Within r2SCAN+D3(BJ)-ATM, LaAlPAs [R3m, No. 160] (remark: without LO-TO splitting) is found to have a highest zone-center phonon of 427 cm⁻¹. Within PET-MAD-S 1.6 (machine-learned potential), KCaP [P4/nmm] (remark: without LO-TO splitting) is found to have a highest zone-center phonon of 256 cm⁻¹.